Computed values

Calculations on Al2InGa5As7Sb (Pm) with DFT-PBEsol yield an energy of mixing from In3Ga5As7Sb and Al3Ga5As7Sb in the Pm structure of 4.074 meV/atom.